Computed values

TASK on r²SCAN geometries run on monoclinic Ga₂O₃ (β phase, C2/m) with a substitutional Sb density of 6.3×10²⁰/cm³ (1.67% of the Ga lattice sites), periodic array of neutral dopants, site beside 6 O, at the undoped r2SCAN lattice, site symmetry m, no spin-orbit coupling (remark: not checked against measurements; another form is close in energy, and other methods may prefer it) finished: theoretical mean energy of the in-gap dopant band (VBM = 0) = 2.60 eV, theoretical offset from the valence band maximum to the bottom of the in-gap dopant band = 2.53 eV, theoretical E_top − E_VBM for the impurity band in the gap = 2.61 eV, occupancy of the in-gap impurity band = 100 %, fraction of the in-gap impurity band localized on Sb = 36 %, weight on the first coordination shell of Sb of the impurity band (IB) within the bandgap = 53 %